Tl7InS4 [P3m1] by DFT (LDA) (remark: doubtful: it includes the strain energy of another functional's geometry) => energy relative to the composition-weighted average of In2S and Tl2S in their P-3m1 forms -1.464 meV/atom